DFT results

## AlInS₂ (#15)
DFT (r2SCAN) results
calculated Eg (direct): 1.101 eV

## calcia, ε_biax = -2% in the (111) plane
AM05 results
energy difference ΔE with respect to the unstrained lattice: 8.520 meV atom⁻¹
mean in-plane stress (negative in compression): -5.151 GPa